{"compound": "BaHAt (100) surface", "space_group": "P4/nmm", "system": "11.8 Å film", "method": "HSE06 hybrid DFT", "surface energy [J/m²]": 0.33}
{"compound": "Nb4NiAs", "space_group": "P4/mcc", "system": "(101) surface, 5.8 Å film", "method": "HSE06 hybrid DFT", "remark": "doubtful: it includes the strain energy of another functional's geometry", "surface energy [J/m²]": 2.21}
{"compound": "ScZr4Cu (110) surface", "space_group": "P4/mmm", "system": "6.7 Å film", "method": "vdW-DF-cx", "remark": "doubtful: it includes the strain energy of another functional's geometry", "surface energy [J/m²]": 1.87}
{"compound": "TiAg2", "space_group": "P6/mmm", "system": "(10-11) surface, 11.1 Å film", "method": "PET-OMAD-S (machine-learned potential)", "surface energy [J/m²]": 1.45}
{"compound": "rock-salt InAs", "space_group": "Fm-3m", "system": "(110) surface, 16.0 Å film", "method": "vdW-DF-cx", "remark": "doubtful: it includes the strain energy of another functional's geometry", "surface energy [J/m²]": 0.75, "experiment": "InAs (F-43m): surface energy 0.43 J/m² (single crystal, (110) face, indentation)"}
{"compound": "FeBi2HfO6 (010) surface", "space_group": "P21/c", "system": "6.0 Å film", "method": "DFT (PBEsol)", "surface energy [J/m²]": 0.67}
{"compound": "HfZr5Ru4 (110) surface", "space_group": "P4/mmm", "system": "4.6 Å film", "method": "optB88-vdW", "remark": "doubtful: it includes the strain energy of another functional's geometry", "surface energy [J/m²]": 1.93}
{"compound": "Hf3ZrC4 (110) surface", "space_group": "P4/mmm", "system": "9.2 Å film", "method": "r2SCAN+rVV10+SOC", "remark": "doubtful: it includes the strain energy of another functional's geometry", "surface energy [J/m²]": 2.15}
{"compound": "InGa2As2Sb (100) surface", "space_group": "I-4m2", "system": "10.5 Å film", "method": "HSE06 hybrid DFT", "remark": "doubtful: it includes the strain energy of another functional's geometry", "surface energy [J/m²]": 0.55}
{"compound": "Fe2Al (001) surface", "space_group": "I41/amd", "system": "16.7 Å film", "method": "PBEsol+SOC", "surface energy [J/m²]": 1.90}
{"compound": "Sc6Ru5Sn (001) surface", "space_group": "Immm", "system": "20.3 Å film", "method": "PET-OMat-S (machine-learned potential)", "surface energy [J/m²]": 1.87}
{"compound": "La5YAg4 (110) surface", "space_group": "P4/mmm", "system": "10.6 Å film", "method": "r2SCAN+rVV10+SOC", "remark": "doubtful: it includes the strain energy of another functional's geometry", "surface energy [J/m²]": 0.98}
{"compound": "Cu2CdGeSeTe3 (010) surface", "space_group": "Cm", "system": "4.3 Å film", "method": "DFT (PBEsol)", "surface energy [J/m²]": 0.42}
{"compound": "Cs3TaO4 (100) surface", "space_group": "I-42m", "system": "15.3 Å film", "method": "DFT (PBEsol)", "surface energy [J/m²]": 0.29}
{"compound": "IrPtNi2Al4 (100) surface", "space_group": "I4mm", "system": "6.1 Å film", "method": "HSE06 hybrid DFT", "remark": "doubtful: it includes the strain energy of another functional's geometry", "surface energy [J/m²]": 1.76}
{"compound": "HfTa6Mo2", "space_group": "C2/m", "system": "(100) surface, 9.8 Å film", "method": "PET-OMAD-S (machine-learned potential)", "surface energy [J/m²]": 3.14}
{"compound": "Fe5Al6 (001) surface", "space_group": "Immm", "system": "5.9 Å film", "method": "PET-OMat-S (machine-learned potential)", "surface energy [J/m²]": 1.81}
{"compound": "CrAl4 (110) surface", "space_group": "I4/m", "system": "9.1 Å film", "method": "DFT-LDA", "remark": "doubtful: it includes the strain energy of another functional's geometry", "surface energy [J/m²]": 1.68}
{"compound": "AgFeO2 (001) surface", "space_group": "C2/c", "system": "5.0 Å film", "method": "r2SCAN meta-GGA", "remark": "doubtful: it includes the strain energy of another functional's geometry", "surface energy [J/m²]": 0.18}
{"compound": "TaIr5 (100) surface", "space_group": "Cmmm", "system": "3.9 Å film", "method": "BLYP", "remark": "doubtful: it includes the strain energy of another functional's geometry", "surface energy [J/m²]": 2.78}
{"compound": "HfRuSb (110) surface", "space_group": "F-43m", "system": "8.8 Å film", "method": "TM", "remark": "doubtful: it includes the strain energy of another functional's geometry", "surface energy [J/m²]": 1.78}
{"compound": "HgAsP (11-20) surface", "space_group": "P3m1", "system": "5.2 Å film", "method": "HISS", "remark": "doubtful: it includes the strain energy of another functional's geometry", "surface energy [J/m²]": 0.37}
{"compound": "Ag8Sn3 (100) surface", "space_group": "C2/m", "system": "9.1 Å film", "method": "HISS", "remark": "doubtful: it includes the strain energy of another functional's geometry", "surface energy [J/m²]": 0.80}
{"compound": "Cu7GaSi2", "space_group": "I4/mmm", "system": "(100) surface, 7.9 Å film", "method": "MACE-MPA-0 (machine-learned potential)", "remark": "doubtful: the cells may differ in a second way, such as a distortion that only some of them made, so their differences needn't come from the stated change", "surface energy [J/m²]": 0.98}